First-principles data

Compound, System, Theory, Magnitude of the TS imaginary frequency with the slab atoms held fixed [cm-1], Change in forward activation energy on including zero-point energy [eV]
decomposition of adsorbed MoO(acac) to adsorbed Mo(acac) and an adsorbed O atom on Mo(110), acac: acetylacetonate, rev-vdW-DF2, 250, -0.03